Computed values

compound  case  functional  remark  average tail tilt angle from the surface normal [degrees]
unmodified gold (111)  ordered monolayer of the amine C6H7N (R-NH2 → RNH2*, R = phenyl), molecular coverage 3.92 nm⁻², 2 per periodic cell  rev-vdW-DF2  this kind of calculation missed its lab check; such tilts were far too large; without the herringbone reconstruction; not every molecule is bonded to the surface  53.5